DFT results

CuHg<sub>2</sub>InSe<sub>4</sub> (Pmn2<sub>1</sub>, no. 31) by HSE06 => calculated band gap 0.26 eV
ZrNb<sub>2</sub>C<sub>2</sub> (R-3m, no. 166) by r2SCAN => volume 13.7 Å³/atom
NdAu2Al2(103) slab (P4/nmm) by r2SCAN => surface energy 1.27 J/m2
Ti<sub>3</sub>Sn<sub>7</sub>O<sub>20</sub> (Cmmm, no. 65) by HSE06 => calculated band gap 3.32 eV
Cu<sub>2</sub>ZnSiTeSe<sub>3</sub> (P1, no. 1) by r2SCAN+rVV10 => density 5.49 g/cm³, energy above competing phases 24 meV/atom, cohesive energy 3.57 eV/atom
NdIrSi<sub>3</sub> (I4mm, no. 107), (110) face by r2SCAN => surface energy 1.46 J/m2
HoRh<sub>3</sub>B<sub>2</sub> (P6/mmm, no. 191) by r2SCAN => shear modulus 116 GPa, Young's modulus 297 GPa
SrTi(BO<sub>3</sub>)<sub>2</sub> (R-3, no. 148) by r2SCAN => density 3.73 g/cm³, energy above competing phases 8 meV/atom, cohesive energy 6.64 eV/atom